Ga$_{3}$As$_{2}$Bi (I$\bar{4}$m2, #119) | r²SCAN | formation enthalpy -0.25 eV/atom
TaVSi$_{2}$ (R$\bar{3}$m, #166) | r²SCAN | formation enthalpy -0.01 eV/atom
HfGeSi$_{2}$O$_{8}$ (Pm, #6) | GGA-PBEsol (remark: doubtful: it includes the strain energy of another functional's geometry) | formation enthalpy -2.65 eV/atom
SnMoTeO$_{8}$ (P3m1, #156) | PBE+D3(BJ) | formation enthalpy -1.37 eV/atom
CdAlInTe$_{4}$ (I$\bar{4}$, #82) | SevenNet-l3i5 (machine-learned potential) | formation enthalpy -0.44 eV/atom
Ga4SeTe5 (R-3m) | optB88-vdW | formation enthalpy -0.22 eV/atom
CaLa$_{2}$NbO$_{6}$ (P2$_{1}$/c, #14) | GGA-PBEsol | formation enthalpy -3.20 eV/atom
MoN (P63/mmc) | BLYP | formation enthalpy -0.54 eV/atom; vs expt.: MoN (phase not stated): formation enthalpy = -70 kJ/mol
Pb$_{3}$ZrSn$_{2}$O$_{9}$ (P4mm, #99) | DFT-LDA (remark: doubtful: it includes the strain energy of another functional's geometry) | formation enthalpy -2.05 eV/atom
ordered CuS$_{0.5}$Se$_{0.5}$ (P3m1, #156) | DFT-LDA | formation enthalpy -0.22 eV/atom
WReSe$_{4}$ (P$\bar{6}$m2, #187) | PBE+D3(BJ) | formation enthalpy -0.31 eV/atom
Zr$_{5}$C$_{2}$O$_{3}$ (R$\bar{3}$m, #166) | DFT-LDA | formation enthalpy -2.10 eV/atom